HfZrVS6 (space group P312) / r2SCAN+rVV10 / net magnetization 0.11 Bohr magnetons per atom